Simulation summary

Q: What does a mean-field microkinetic model on rev-vdW-DF2 (worse than guessing on published processes) give for Mo deposition on an Mo(110) substrate by thermal ALD with sequential exposures to Mo(CH2CHCHCH2)3 and then O2 (doses: 10 Pa for 2 s then 100 Pa for 10 s, with 5 s purges) (remark: this model missed its lab check; the growth of metal is probably false, as such processes give oxides; the precursor already loosens a ligand as it lands; the model has no sink for the precursor's carbon, so any that stays limits growth; saturation is unsure, as dense layers rebuild the surface; self-limited growth, with solid MoO2 favoured)?
A: The net Mo growth per cycle at 400 °C is 1.4 atoms/nm².

Q: What does a mean-field microkinetic model on rev-vdW-DF2 (worse than guessing on published processes) give for the thermal MoSi2 ALD cycle Mo(C6H6)2/purge/SiH3CH3/purge on Si-terminated hex-MoSi2(10-11) (doses: 10 Pa for 2 s then 100 Pa for 10 s, with 5 s purges) (remark: this model missed its lab check; the model has no sink for the precursor's carbon, so any that stays limits growth; no growth of MoSi2, with solid C favoured; that may be false, as this functional puts deposition too far uphill; the lack of growth may be false, as a ligand can't leave in the model)?
A: The net Mo growth per cycle at 200 °C is 0.00 atoms/nm² and the net Si growth per cycle at 200 °C is 0.00 atoms/nm².